crystal	space group	system	theory	remark	result
IrO2(110) (P4_2/mnm)/NaBr(100) (Fm-3m)	-	-	r2SCAN+rVV10	-	minimum interfacial distance 2.28 Å; dipole-induced potential shift at the interface 1.64 eV
AuZn(110) (Pm-3m)/AlN(11-20) (P6_3mc)	-	-	r2SCAN+rVV10	this method failed a lab check: work of separation	ideal work of separation 2.03 J/m²
Fm-3m SrSe(100) on I-42m Zr3GeO8(001)	-	-	r2SCAN+rVV10	-	ideal work of separation 0.614 J/m²; minimum interfacial distance 2.33 Å; dipole-induced potential shift at the interface -0.650 eV
InP(100) (F-43m)/PbS(100) (Fm-3m)	-	-	r2SCAN+rVV10	-	ideal work of separation 0.790 J/m²; minimum interfacial distance 2.75 Å; dipole-induced potential shift at the interface 0.535 eV
Ni3ThY3CsC9	No. 31	-	r2SCAN	-	calculated VBM–CBM gap 0.00 eV
In0.0625Al0.5625Ga0.375As/InP heterojunction grown on In0.5Ga0.5As(001)	-	-	HSE06 with spin–orbit coupling	-	conduction band offset of InP with respect to In0.0625Al0.5625Ga0.375As -0.430 eV; valence band offset of In0.0625Al0.5625Ga0.375As with respect to InP 0.286 eV; calculated band gap of In0.0625Al0.5625Ga0.375As 1.54 eV; calculated band gap of InP 1.39 eV
SnNb2O6(100) (C2/c)/LaAlO3(0001) (R-3c) interface	-	-	r2SCAN+rVV10 with HSE06 band edges	-	valence band offset of SnNb2O6 with respect to LaAlO3 2.04 eV; conduction band offset of SnNb2O6 with respect to LaAlO3 -0.721 eV
Re(0001)–SrHfO3(001) (orthorhombic perovskite structure) interface	-	-	r2SCAN+rVV10 with HSE06 band edges	-	n-type Schottky barrier 1.85 eV
W2C(010) (Pbcn) on top of B6P(10-11) (R-3m)	-	-	r2SCAN+rVV10 with HSE06 band edges	this method failed a lab check: a barrier's change between two metals on one substrate	n-type Schottky barrier 1.37 eV; p-type Schottky barrier 1.83 eV
P63mc InN(10-10) on Pmc21 InGaN2(100) [wurtzite (11-20)], fit 3	-	-	r2SCAN+rVV10	-	ideal work of separation 1.64 J/m²; minimum interfacial distance 2.16 Å; dipole-induced potential shift at the interface 0.145 eV
ZnSe(110) (F-43m)/ZnGa2O4(110) (Fd-3m) interface	-	-	r2SCAN+rVV10 with HSE06 band edges	-	valence band offset of ZnSe with respect to ZnGa2O4 2.44 eV; conduction band offset of ZnSe with respect to ZnGa2O4 0.364 eV
ReErB4	No. 55	(041) facet	r2SCAN	-	surface formation energy 2.35 J/m²
MoSe2(0001) (P6_3/mmc)/TeO2(101) (P4_12_12)	-	-	r2SCAN+rVV10	-	ideal work of separation 0.269 J/m²; minimum interfacial distance 3.26 Å; dipole-induced potential shift at the interface -0.0546 eV
2D heterostructure MgAl2S4/PtO2	-	-	r2SCAN+rVV10	-	E_bind 14.9 meV/Å²; interlayer spacing 3.08 Å; interface dipole (ID) -0.0988 eV
Be8Zn2Li3B3O16	No. 7	(010) facet	r2SCAN	-	surface formation energy 0.99 J/m²
2D heterostructure ZrNBr/MoO3	-	-	r2SCAN+rVV10	unreliable, as it has next to no gap	E_bind 9.34 meV/Å²; interlayer spacing 3.05 Å; interface dipole (ID) -0.212 eV